First-principles data

[r2SCAN+rVV10] unsupported 6-cation-layer Hf₀.₅Zr₀.₅O₂ (100) slab cleaved from the monoclinic P21/c phase, alternating Hf/Zr planes, under -3% in-plane biaxial strain, no adsorbates (remark: not checked against measurements; the k-mesh can miss a band edge): electron affinity (from the bulk band edge, mean of both faces) = 3.17 eV
[HSE06 on r2SCAN+rVV10 geometries] substrate-free ZrO₂ film with a thickness of 8 cation layers, cut parallel to the (011) plane of the polar Pca21 crystal, polar c axis, OH⁻ groups added to the positive face and H⁺ ions to the negative face, 1 of each per 38 Å² surface cell (remark: not checked against measurements; sensitive to the arrangement of H; the k-mesh can miss a band edge): electron affinity (from the bulk band edge, polarization's positive face) = 2.59 eV, electron affinity (from the bulk band edge, polarization's negative face) = 1.26 eV
[r2SCAN+rVV10] unsupported 8-cation-layer HfO₂ (011) slab cleaved from the monoclinic P21/c phase, surface loading of 1 HCl for every 37 Å² of each face (remark: not checked against measurements; sensitive to the arrangement of H; the k-mesh can miss a band edge): electron affinity (from the bulk band edge, mean of both faces) = 3.42 eV